{"formula": "Y-substituted ZrO2 in the tetragonal P42/nmc structure (12.5% of cation sites, filled layer by layer in adjacent planes normal to the polar phase's c axis) with charge-balancing vacancies on 3.12% of the O sublattice", "case": "fully relaxed Zr28Y4O62 supercell", "xc": "LDA", "remark": "the cell is held, and may deform if free", "average ion-clamped dielectric constant ε∞": 5.37}
{"formula": "polar orthorhombic (Pca21) Hf0.5Zr0.5O2", "case": "stress-free, one quasi-random Hf16Zr16O64 cell", "xc": "PBEsol", "remark": "not checked against measurements", "average ion-clamped dielectric constant ε∞": 5.33}
{"formula": "tetragonal (P42/nmc) HfO2 with Al on 6.25% of the cation sites and compensating vacancies on 1.56% of the O sites", "case": "clamped to the polar phase's (111) plane at +2% biaxial strain, in its own lowest orientation, one quasi-random Hf30Al2O63 cell", "xc": "PBEsol", "remark": "not checked against measurements; the tetragonal cell is distorted, and is tetragonal only on average", "average ion-clamped dielectric constant ε∞": 4.98}
{"formula": "polar orthorhombic (Pca21) HfO2 with Gd on 12.5% of the cation sites and compensating vacancies on 3.12% of the O sites", "case": "zero stress, one Hf28Gd4O62 special quasirandom structure (SQS)", "xc": "PBEsol", "remark": "not checked against measurements", "average ion-clamped dielectric constant ε∞": 5.01}
{"formula": "Ce-doped tetragonal HfO2 (P42/nmc) with 6.25% of the cation sites substituted", "case": "epitaxially strained to the (111) plane of the polar phase at -2% biaxial strain, in its own lowest-energy orientation, single Hf30Ce2O64 SQS", "xc": "LDA", "remark": "not checked against measurements; the tetragonal cell is distorted, and is tetragonal only on average", "average ion-clamped dielectric constant ε∞": 5.21}
{"formula": "t-phase ZrO2 (P42/nmc) with 6.25% Sb (cation-site basis) and 1.56% compensating O vacancies (O-site basis)", "case": "zero stress, one Zr30Sb2O63 special quasirandom structure (SQS)", "xc": "HSE06", "remark": "not checked against measurements; the tetragonal cell is distorted, and is tetragonal only on average", "average ion-clamped dielectric constant ε∞": 4.79}
{"formula": "polar orthorhombic (Pca21) ZrO2 with Be on 3.12% of the cation sites and compensating vacancies on 1.56% of the O sites", "case": "stress-free, one quasi-random Zr31BeO63 cell", "xc": "HSE06", "remark": "not checked against measurements", "average ion-clamped dielectric constant ε∞": 4.60}
{"formula": "polar orthorhombic Pca2_1 phase of HfO2 with 12.5% of its cations replaced by Al clustered on neighbouring sites and 3.12% of its O sites vacant for charge compensation", "case": "fully relaxed Hf28Al4O62 supercell", "xc": "r2SCAN+rVV10", "remark": "not checked against measurements", "average ion-clamped dielectric constant ε∞": 4.51}
{"formula": "polar orthorhombic (Pca21) ZrO2 with Tb on 6.25% of the cation sites and compensating vacancies on 1.56% of the O sites", "case": "zero stress, one Zr30Tb2O63 special quasirandom structure (SQS)", "xc": "PBEsol", "remark": "not checked against measurements", "average ion-clamped dielectric constant ε∞": 5.42}
{"formula": "HfO2:Gd,Nb (3.12 and 3.12 cat%, respectively) in the monoclinic P21/c phase", "case": "zero stress, one Hf30GdNbO64 special quasirandom structure (SQS)", "xc": "r2SCAN+rVV10", "remark": "not checked against measurements", "average ion-clamped dielectric constant ε∞": 4.64}
{"formula": "polar orthorhombic (Pca21) HfO2 with Fe on 12.5% of the cation sites and compensating vacancies on 3.12% of the O sites", "case": "zero stress, one Hf28Fe4O62 special quasirandom structure (SQS)", "xc": "r2SCAN", "remark": "not checked against measurements", "average ion-clamped dielectric constant ε∞": 4.85}
{"formula": "polar orthorhombic (Pca21) HfO2 with Ba on 9.38% of the cation sites and compensating vacancies on 4.69% of the O sites", "case": "stress-free, one quasi-random Hf29Ba3O61 cell", "xc": "PBEsol", "remark": "not checked against measurements; a more distorted form of the stress-free polar phase is lower", "average ion-clamped dielectric constant ε∞": 5.06}
{"formula": "t-phase (P42/nmc) Hf0.5Zr0.5O2 with La and Gd dopants on 3.12% and 3.12% of the cation sites and compensating vacancies on 1.56% of the O sublattice", "case": "zero stress, one Hf15Zr15LaGdO63 special quasirandom structure (SQS)", "xc": "r2SCAN", "remark": "not checked against measurements; the tetragonal cell is distorted, and is tetragonal only on average; the cell is held, and may deform if free", "average ion-clamped dielectric constant ε∞": 4.84}
{"formula": "monoclinic (P21/c) HfO2 with Sc on 6.25% of cation sites and F on 3.12% of anion sites", "case": "zero stress, one Hf30Sc2O62F2 special quasirandom structure (SQS)", "xc": "PBEsol", "remark": "not checked against measurements", "average ion-clamped dielectric constant ε∞": 4.88}
{"formula": "polar orthorhombic (Pca21) ZrO2 with Dy on 6.25% of the cation sites and compensating vacancies on 1.56% of the O sites", "case": "stress-free, one quasi-random Zr30Dy2O63 cell", "xc": "PBEsol", "remark": "not checked against measurements", "average ion-clamped dielectric constant ε∞": 5.43}
{"formula": "t-ZrO2 (P42/nmc)", "case": "0% biaxial strain relative to the polar phase's (001) plane, lowest-energy orientation for this phase", "xc": "r2SCAN+rVV10", "remark": "not checked against measurements", "average ion-clamped dielectric constant ε∞": 5.08}